DFT results

GeSe (germanium selenide), nanosheet
functional: PW91
ionisation energy: 4.75 eV

GaSe (gallium selenide), nanosheet, +1.5% uniaxial strain along the shortest lattice vector
functional: HSE06@PBE
ionisation energy: 6.21 eV

AlSe (aluminum monoselenide), nanosheet
functional: r2SCAN
ionisation energy: 6.04 eV

CdCl2 (cadmium chloride), nanosheet
functional: SCAN
ionisation energy: 8.37 eV

CrFeBr6, nanosheet, strained -0.8% along both in-plane axes
functional: PBE
remark: not the ground state
ionisation energy: 6.50 eV

AlCl3 (aluminum chloride), nanosheet, strained -1% along both in-plane axes
functional: PBE
ionisation energy: 7.91 eV

SnO2 (tin dioxide), nanosheet
functional: rSCAN
ionisation energy: 8.84 eV

HfSnS2Se2, nanosheet
functional: HSE06
remark: doubtful: the step to a band edge, which was taken from another method's bands, may not hold here
ionisation energy: 6.19 eV